Simulation summary

Crystal, Space group, System, Functional, Remark, Result
rhombohedral CoAgSi2As2, R3m, -, DFT (PBEsol), -, unit-cell parameter a 3.855 angstrom; cell length c 23.07 angstrom; mass per unit volume 6.254 g/cm^3; mean nearest-neighbor separation 2.416 angstrom
Ba4MnTaO8, Cmmm, -, PBE+U, -, net magnetization 0.00 μB per atom
nitratine (nitrate of soda), R-3c, "ε_[11-20] = -0.5%, uniaxial", DFT (PBE), -, CBM effective mass 2.40 m_0
rhombohedral CoNiAl3, R3m, -, DFT (PBEsol), -, average DOS within approximately ±0.2 eV of the Fermi level 0.921 states/eV per atom; spin polarisation near the Fermi level -47.45 %; highest spin magnetic moment among all atomic sites 1.116 μB
trigonal HfSSe, P3m1, under biaxial strain of +1% in the (0001) plane, PBE+D3(BJ), -, lowest ω_opt(Γ) (< 0 if imaginary) 108.1 cm⁻¹
hexagonal TiCoGe, P-62m, -, DFT (r2SCAN), doubtful: it includes the strain energy of another functional's geometry, E_f -0.55 eV atom⁻¹
rhombohedral SiSn, R3m, -, DFT-LDA, -, average volume per atom 25.9 Å³ per atom
cubic CoCaCr4O8, F-43m, -, DFT (r2SCAN), not the ground state, net magnetization 1.07 μB per atom
In3P2Sb, P3m1, -, PET-OMAD-S+D3(BJ) (machine-learned potential), -, lowest ω_opt(Γ) (< 0 if imaginary) 38.00 cm⁻¹
SnSiO4, P21, +2% biaxial strain in the (001) plane, DFT (PBE), -, CBM effective mass 0.63 m_0
orthorhombic HfW2MoSi4, Pmmm, under 10 GPa pressure, PET-OMAD-S (machine-learned potential), -, average volume per atom 14.2 Å³ per atom
GeSiO4, Cmmm, +4.5% shear strain between [010] and [100], DFT (PBE), -, static k value 13.5
TaWSe4, -, "atomically thin sheet, +1.2% uniaxial strain along the shortest lattice vector", DFT (PBE), -, in-plane lateral strain -0.301 %
K2AgVTe4, Fddd, -, TPSS, -, calculated energy band gap 0.67 eV
tetragonal Sr3HfTiO7, I4mm, "+2.4% [100] uniaxial strain, lateral dimensions fixed", DFT (PBEsol), -, strain energy 6.500 meV atom⁻¹; applied uniaxial stress (σ > 0 for tension) 6.410 GPa
elemental phosphorus, -, "atomically thin sheet, +1.6% uniaxial strain along the shortest lattice vector", RPBE, without LO-TO splitting, top zone-centre optical mode 446 cm⁻¹